ZrInAl₂ (I4̄m2), (1 0 0)-oriented surface, slab thickness = 6.0 Å; r²SCAN (remark: doubtful); density of electronic states g(E) within roughly 0.2 eV on either side of the Fermi level: 0.686 states/eV per atom
Cu (R-3m), (0001) surface, 12.4 Å film; rev-vdW-DF2; density of electronic states g(E) within roughly 0.2 eV on either side of the Fermi level: 0.336 states/eV per atom
TiRhCoZn (F4̄3m), (1 1 0)-oriented surface, slab thickness = 10.4 Å; r²SCAN; density of electronic states g(E) within roughly 0.2 eV on either side of the Fermi level: 0.591 states/eV per atom
Sc6Ir5Pt (Cmmm), (010) surface, 13.3 Å film; HISS; density of electronic states g(E) within roughly 0.2 eV on either side of the Fermi level: 0.494 states/eV per atom
UPb2 (Cmmm), (100) surface, 6.7 Å film; LDA; density of electronic states g(E) within roughly 0.2 eV on either side of the Fermi level: 2.093 states/eV per atom; DOS spin polarization near EF: 15.86 %; maximum spin magnetic moment on a single atom: 1.304 μ_B
LaTe2S (Cmcm); r2SCAN+D4; density of electronic states g(E) within roughly 0.2 eV on either side of the Fermi level: 0.156 states/eV per atom
LaYBi (P4/nmm), (100) surface, 11.5 Å film; HSE06; density of electronic states g(E) within roughly 0.2 eV on either side of the Fermi level: 0.877 states/eV per atom
LaTiNi₂Ge₂ (P3̄m1), (112̄0)-oriented surface, slab thickness = 8.2 Å; GGA-PBEsol; density of electronic states g(E) within roughly 0.2 eV on either side of the Fermi level: 0.966 states/eV per atom
MgInSnBi, thin film exposing the (110) face, slab thickness of about 7 Å, indexed in the ordered cell, In atoms nearest the surface replaced with Cd; vdW-DF3-opt1; density of electronic states g(E) within roughly 0.2 eV on either side of the Fermi level: 0.600 states/eV per atom
Sc₃Hf₂ZrN₆ (C2/m), (0 1 0)-oriented surface, slab thickness = 9.5 Å; r2SCAN+SOC; density of electronic states g(E) within roughly 0.2 eV on either side of the Fermi level: 0.475 states/eV per atom
Ti₄C₃O (R3̄m), (112̄0)-oriented surface, slab thickness = 4.6 Å; GGA-PBEsol; density of electronic states g(E) within roughly 0.2 eV on either side of the Fermi level: 0.377 states/eV per atom
Y₂PdGe (P2₁/m); r2SCAN+SOC; density of electronic states g(E) within roughly 0.2 eV on either side of the Fermi level: 0.259 states/eV per atom
Hf₂O, thin film exposing the (001) face, t ≈ 8 Å, outermost Hf atoms replaced with Ti; HSEsol; density of electronic states g(E) within roughly 0.2 eV on either side of the Fermi level: 0.618 states/eV per atom
SrNiSi₂, thin film exposing the (112̄0) face, slab thickness of about 10 Å, indexed in the ordered cell, Ni atoms nearest the surface replaced with Pd; GGA-PBEsol (remark: doubtful); density of electronic states g(E) within roughly 0.2 eV on either side of the Fermi level: 0.402 states/eV per atom
Y₃Co₂Sn₃ (C2/m), (0 1 0)-oriented surface, slab thickness = 10.8 Å; AM05; density of electronic states g(E) within roughly 0.2 eV on either side of the Fermi level: 0.931 states/eV per atom
Ru₃RhAl₄ (I4/mmm), (1 0 0)-oriented surface, slab thickness = 4.2 Å; r2SCAN+D3(BJ); density of electronic states g(E) within roughly 0.2 eV on either side of the Fermi level: 1.042 states/eV per atom